DFT results

r²SCAN gives trigonal Ag₂RhO₂F (space group P3̄m1, trigonal) a lowest zone-centre optic mode frequency (negative when imaginary) of -43.53 cm^-1.
SevenNet-0 (machine-learned potential) gives trigonal GaSiO₃ (space group P3̄1m, trigonal) a lowest zone-centre optic mode frequency (negative when imaginary) of 108.5 cm^-1.
PET-OMat-S (machine-learned potential) gives trigonal zirconium titanium niobium nitride (ZrTiNbN₃) (space group P312, trigonal) a lowest zone-centre optic mode frequency (negative when imaginary) of 137.6 cm^-1.
HSE06 gives cubic Nb₃Co intermetallic (space group Fm3̄m, cubic) a lowest zone-centre optic mode frequency (negative when imaginary) of 185.2 cm^-1.